First-principles data

With DFT-PBEsol, we obtain for the TaNbN(1 0 0) surface (P4/nmm, No. 129) (7.9-Å-thick slab) a density of states within about 0.2 eV of the Fermi energy of 0.727 states/eV per atom. With rSCAN, we obtain for the NbP(1 1 0) surface (I41md, No. 109) (8.2-Å-thick slab) (remark: doubtful: the gap is so narrow that the bands may be crossed or inverted) a computed direct gap Eg,dir of 0.230 eV. Calculations on ZnSnO2 (Cm) with DFT-PBEsol yield an E_f of -1.36 eV per atom. With DFT-PBE, we obtain for a thin film exposing the (110) face of NiAl (around 8 angstroms thick, outermost aluminum swapped out for gallium) a density of states within about 0.2 eV of the Fermi energy of 0.528 states/eV per atom. Calculations on Li3Mg2 (C2/m, No. 12) with DFT-PBE yield a min. internuclear distance of 2.906 Å. Calculations on the GeSiO4(0 0 1) surface (P-421m, No. 113) (16.7-Å-thick slab) with revPBE (remark: doubtful: it includes the strain energy of another functional's geometry) yield a surface energy γ of 2.07 J m⁻². With DFT-PBEsol, we obtain for a sheet of YOI a CBM depth below vacuum of 2.79 eV. With DFT-PBEsol, we obtain for the Nb_{i}^0 defect in fergusonite LaNbO4 (24 atoms/cell) a net spin magnetisation per cell of 1 μB and a largest local spin magnetic moment μ_spin of 0.220 μB.